{"compound": "InGaZnO4 (amorphous, low density, 5.24 g/cm³)", "system": "Zn atom (bonded to 4 O; 3.96 Å from the defect) at an O vacancy holding one H (charge +1; as H on metal; the missing O was bonded to 2 Ga and 1 Zn; nearest metals Ga at 1.7 Å, Ga at 1.8 Å, Zn at 3.4 Å, Ga at 3.9 Å and In at 3.9 Å)", "method": "HSE06 on r2SCAN geometries", "remark": "such values missed their lab check; a learned potential made the glass", "quadrupole coupling C_Q of ⁶⁷Zn [MHz]": 27.9}